Compound, Space group, Case, Theory, Remark, Result
cadmium telluride (CdTe), -, P_Te–As_Te, HSE, a lower state of As_Te–P_Te(+1) may be missing, transition level above valence band (+2/+1) 0.21 eV; transition level below conduction band (+2/+1) 1.30 eV; transition level above valence band (+1/-2) 0.54 eV; transition level below conduction band (+1/-2) 0.97 eV
dicobalt boride (Co2B), "I4/mcm, No. 140", dilute Mg_Co defect, r²SCAN, -, heat of solution at saturation 0.91 eV; change of volume 4.2 Å³ per solute atom
Ba1 Cu1 O6 Se2(100) surface, "Pmn2_1, No. 31", "outermost layer Se, subsurface O, from the bulk band edges", r²SCAN, -, ionization potential 5.17 eV
bixbyite scandia, "Ia-3, No. 206", "W_i migration, net charge +6", HSE, "r2SCAN's barrier changed by -1.05 eV from the smaller supercell to the larger, so it may not be converged in the cell's size; In r2SCAN a form with the displaced host atom further from the guest, or the host further rearranged, lies up to 1.3 eV below the lowest compact form", migration barrier (in all three dimensions) 2.39 eV
ordered Sr0.25Ca0.75O, "Pm-3m, No. 221", "F_O defect, Wyckoff position 3d (0.5, 0, 0), growth conditions most favorable for the defect", r²SCAN with HSE06 band edges, -, formation energy with Fermi level in mid gap -0.85 eV
Ag1 Ge1 In1 Te4, "I-4, No. 82", small hole polaron, r²SCAN+rVV10, no self-trapped carrier was found, trapping energy 0.00 eV
B2 H10 Li1 N2 Na1, "P-1, No. 2", -, r²SCAN with HSE06 band edges, only lower bounds, p type limit above valence band 2.87 eV; n type limit below conduction band 0.94 eV
LiSr3RuO6 (lithium strontium ruthenium oxide), "R-3c, No. 167", "(10-11) facet, outermost layer half a plane of LiSr, subsurface O", r²SCAN, -, moment within spheres of topmost atoms (Ru) 1.35 μB
Cu2MgSnTe4, I-42m, self-trapped electron, r²SCAN+rVV10, no self-trapped carrier was found, trapping energy 0.00 eV
ordered BaTe0.5Se0.5(10-11) surface, "R-3m, No. 166", "outermost layer half a plane of Se, subsurface Ba, from the bulk band edges", r²SCAN+rVV10, -, ionization potential 4.93 eV
c-boron phosphide(110) surface, -, "outermost layer BP, subsurface BP", r²SCAN, -, surface energy 2.10 J/m²
C15 LaIr2(111) surface, -, "outermost layer Ir, subsurface La", r²SCAN, -, work function 3.15 eV
Ba2 La1 O6 Sb1, "R-3, No. 148", N_O defect, HSE, -, transition level above valence band (+3/+2) 0.51 eV; transition level below conduction band (+3/+2) 5.35 eV; transition level above valence band (+2/0) 1.71 eV; transition level below conduction band (+2/0) 4.14 eV; transition level above valence band (0/-1) 2.25 eV; transition level below conduction band (0/-1) 3.60 eV
Ca3Mg2Cu2As4, P-3m1, "(10-11) surface, ending in As over Ca", r²SCAN, -, outer atoms move out from slab middle (As) -0.24 Å
orthorhombic CsAgCl2, -, -, r²SCAN+rVV10 with HSE06 band edges, only lower bounds, n type limit below conduction band 1.88 eV
ordered Ga0.5Al0.5P, "P-4m2, No. 115", "Va_Al⁰ defect, Al-rich regime", r²SCAN, -, defect formation energy 5.33 eV
IGZO (InGaZnO4), "P2/m, No. 10", "Sn_In–Si_Ga, long-range-ordered alloy", PBE0, -, binding energy (positive if they attract) (Si_Ga(+1) + Sn_In(+1) → Si_Ga–Sn_In(+2)) -0.38 eV
As1 Cs1 Se2, "Pbca, No. 61", "Va_Se defect, direct coordinates 0.14 0.03 0.42, Wyckoff symbol 8c", r²SCAN+rVV10 with HSE06 band edges, further charges may be stable, zero phonon line (electron capture at charge +1) 1.48 eV; relaxation energy (electron capture at charge +1) 0.27 eV; mean phonon energy (electron capture at charge +1) 19 meV; lower bound on the Huang Rhys factor (electron capture at charge +1) 14.0; classical barrier to nonradiative capture (electron capture at charge +1) 1.37 eV; emission peak if radiative (electron capture at charge +1) 1.21 eV
intermetallic Sc3Pd12Sn, "P4/mmm, No. 123", -, r²SCAN, -, states at Fermi level with spin-orbit coupling 0.53 per eV per atom
Mn1 O7 Te1 V2, "P-1, No. 2", -, r²SCAN+U, -, nearest neighbours (V–O) 1.65 Å; nearest neighbours (Te–O) 1.87 Å; nearest neighbours (Mn–O) 2.08 Å
C40 NbSi2, P6222, dilute Ir solute, r²SCAN, it replaces Nb, heat of solution at saturation 1.45 eV; change of volume -5.3 Å³ per solute atom; strongest binding with a neighbouring vacancy 0.90 eV
Ta3N5, Cmcm, "C on N's site, site 8f at 0 0.05 0.12, in equilibrium with the phases into which the crystal would decompose", r²SCAN with HSE06 band edges, -, formation energy with Fermi level at valence band top (charge +3) -1.61 eV; formation energy with Fermi level at valence band top (charge +2) 0.12 eV; formation energy with Fermi level at valence band top (charge +1) 1.49 eV
ordered Cd0.5Zn0.5S, "Pna2_1, No. 33", "In_Cd defect, defect formation energy minimized over growth conditions", r²SCAN with HSE06 band edges, further charges may be stable, formation energy with Fermi level in mid gap -0.29 eV
Cd1 Mg1 P4 Si2, "I-4, No. 82", "Va_Si defect, Wyckoff position 2d (0, 0.5, 0.75), growth conditions most favorable for the defect", r²SCAN with HSE06 band edges, further charges may be stable, formation energy with Fermi level in mid gap 2.46 eV
neptunium monophosphide (NpP), "Fm-3m, No. 225", "(110) facet, outermost layer NpP, subsurface NpP", r²SCAN, -, outer atoms move out from slab middle (P) -0.15 Å; outer atoms move out from slab middle (Np) -0.19 Å
Ba2InAlSe5, Cmc21, "(100) surface, ending in Ba2InAlSe5 over Ba2InAlSe5", r²SCAN+rVV10, -, surface energy 0.64 J/m²
half-Heusler ScNiSb, "F-43m, No. 216", "Va_Sc⁰ defect, Sc-rich regime", r²SCAN, -, unrelaxed formation energy 3.77 eV
thorium nitride fluoride (ThNF), "R-3m, No. 166", S_F defect, r²SCAN with HSE06 band edges, -, transition level above valence band (0/-1) 0.04 eV
CaBi2O4, C2/c, "Ni on Ca's site, site 8f at 0.21 0.21 0.34, in the growth that favours it most", r²SCAN with HSE06 band edges, -, formation energy with Fermi level in mid gap 0.67 eV
TmBCO (Ba2TmCu3O7), "Pmmm, No. 47", "(010) facet, outermost layer Ba2TmO3, subsurface Cu3O4", r²SCAN, -, work function 2.43 eV
intermetallic RhSn2(101) surface, "I4/mcm, No. 140", "outermost layer Sn, subsurface Rh", r²SCAN, -, work function 4.43 eV
Sr2MnReO6 (strontium manganese rhenium oxide), "P2_1/c, No. 14", "(001) facet, outermost layer Sr2O2, subsurface 2 O and, on the other side, outermost layer 2 O, subsurface MnRe", r²SCAN, -, mean surface energy 1.10 J/m²; mean tensile surface stress averaged over directions 0.8 N/m